Simulation summary

elemental silicon-I, Pt_Si-As_Si associate, charge 0, spin 1/2, about Cs symmetry, nucleus: Pt with 3 Si at 2.31 to 2.33 Å and 1 As at 2.43 Å, part of the defect and with the most spin by HSE06 (remark: transition-metal guests' couplings missed their lab check; the orbital term is left out, and may be large) => anisotropic ¹⁹⁵Pt hyperfine coupling constant b (A∥ = a + 2b) 289 MHz